DFT results

1. clean Ru(0001), reaction RuO4 → RuO3* + O* at a full inhibitor layer of trichloro(propyl)silane (bound by Si(nPr)Cl3 → SiC3H7Cl* + 2 Cl*; 1.3 per nm²), simulation cell cross-section 1.57 nm²: rev-vdW-DF2//r2SCAN+rVV10 (remark: not checked against measurements; other bonds change too) reaction energy (from the separated reactants to the adsorbed products) -5.16 eV
2. OH-terminated amorphous SiO₂ (4.1 OH nm⁻²), reaction O-H* + HfI4 → O-HfI3* + HI at a full inhibitor layer of butylphosphonic acid (bound by BuPO3H2 + OH* → PC4H10O3* + H2O; 3.4 per nm²), simulation cell cross-section 1.45 nm²: r2SCAN+rVV10 (remark: not checked against measurements; one patch of a glass that a learned potential made; the separated products may be too high; the slab has a lower form) reaction energy (from the separated reactants to the separated products) 0.35 eV
3. *RuO₂ → *RuO + *O on RuAl(100) (Al-terminated): r2SCAN+rVV10//rev-vdW-DF2 (remark: this method puts whole depositions too far uphill) reaction energy (each species adsorbed separately) 0.44 eV
4. reaction CCHCHCHC* → CHCHCHC* + C* on Ni/Si-terminated NiSi(010) (axes b < a < c): RPBE//rev-vdW-DF2 (remark: not checked against measurements; the surface itself rearranges) reaction energy (each species adsorbed separately) -0.20 eV
5. dissociation of adsorbed CHNH₂ into CNH₂* and H* on Al-terminated θ-CuAl₂(001): rev-vdW-DF2 (remark: not checked against measurements) reaction energy (each species adsorbed separately) 1.31 eV
6. CHC* → CH* + C* on the Mo/N-terminated β-Mo₂N(001) surface: rev-vdW-DF2 (remark: not checked against measurements) reaction energy (each species adsorbed separately) -1.18 eV
7. *SiH₃Br → *SiH₃ + *Br on NbSi₂(101̄2) (Si-terminated): rev-vdW-DF2 (remark: not checked against measurements) reaction energy (each species adsorbed separately) -0.74 eV
8. amorphous Al2O3 with 7.2 OH per nm², reaction [C6H6N]* + HfCl4 → Cl* + [C6H6N]HfCl3 at a full inhibitor layer of aniline (bound by aniline + OH* → C6H6N* + H2O; 4.5 per nm²), 1.11 nm² cell: rev-vdW-DF2//r2SCAN+rVV10 (remark: not checked against measurements; one patch of a glass that a learned potential made; the slab has a lower form) reaction energy (from the separated reactants to the separated products) 0.61 eV
9. the reaction SiHCl2* → SiCl2* + H* on Rh(211): r2SCAN+rVV10//rev-vdW-DF2 (remark: not checked against measurements; the slab's lower magnetic state isn't used) reaction energy (each species adsorbed separately) -1.04 eV
10. CoCl* + H* → Co* + HCl* over the Al/Co-terminated CoAl (110) surface: RPBE//rev-vdW-DF2 (remark: this method puts whole depositions too far uphill; the program warned about an electronic state; may include the slab's own magnetism) reaction energy (each species adsorbed separately) 1.89 eV
11. clean W(110), reaction C6H6N* + NH3 → aniline + NH2* at a full inhibitor layer of aniline (bound by aniline → C6H6N* + ½ H2; 2.0 per nm²), simulation cell cross-section 1.48 nm²: r2SCAN+rVV10 (remark: this method missed its lab check on layers' densities and losses; the reference surface relaxed to a lower form) reaction energy (from the separated reactants to the adsorbed products) -0.26 eV, reaction energy (from the separated reactants to the separated products) 1.75 eV, desorption energy of the gaseous product 2.01 eV
12. cyclo[C(CHCH)CHCHCHCHCH]* + O* → cyclo[C(CHCH)CCHCHCHCH]* + OH* on Mo(321): optB88-vdW//rev-vdW-DF2 (remark: not checked against measurements) reaction energy (each species adsorbed separately) 0.69 eV
13. Ag(111) bearing 0.9 terrace Br per nm², etch step *Ag + *Br → AgBr(g) (the Ag is an adatom, and takes Br from the terrace), 1.15 nm^2 surface supercell: r2SCAN+rVV10 (remark: not checked against measurements) reaction energy (to the separated products) 2.49 eV, reaction energy (to the adsorbed products, before desorption) -0.01 eV, desorption energy of the gaseous product 2.50 eV
14. the reaction cyclo[CH(SiI3)CHCHCHCH]* → (Cp)* + SiI3* on Si-terminated C54-TiSi2(111): optB88-vdW//rev-vdW-DF2 (remark: not checked against measurements; the surface itself rearranges) reaction energy (each species adsorbed separately) -0.93 eV
15. the reaction AlH(CH3)F* → Al(CH3)F* + H* on Al/Ir-terminated IrAl(110): rev-vdW-DF2 (remark: this method puts whole depositions too far uphill; a bond is so stretched that an adsorbate may be little more than its pieces) reaction energy (each species adsorbed separately) 0.06 eV
16. C₂H₅* → C₂H₄* + H* on Co/Si-terminated CoSi₂(110): RPBE//rev-vdW-DF2 (remark: not checked against measurements) reaction energy (each species adsorbed separately) 0.00 eV